First-principles data

| Crystal | Symmetry | System | Functional | Result |
|---|---|---|---|---|
| VTi$_{5}$C$_{6}$ | No. 12 | -0.75% biaxial strain in the (100) plane | PBEsol | density of states within about 0.4 eV of the Fermi level 0.256 states/eV per atom; energy relative to the unstrained cell 2.117 meV/atom; mean in-plane stress, positive in tension -4.503 GPa |
| MgZr$_{2}$Pt$_{9}$ | No. 123 | - | HSE06 | density of states within about 0.4 eV of the Fermi level 0.427 states/eV per atom |
| Zn2SnPbAs2Sb2 | P1 | - | PBEsol | density of states within about 0.4 eV of the Fermi level 0.185 states/eV per atom; energy relative to the C2 order 11.42 meV/atom |
| Ti3MoRh2 | P-3m1 | - | PBEsol | density of states within about 0.4 eV of the Fermi level 0.557 states/eV per atom |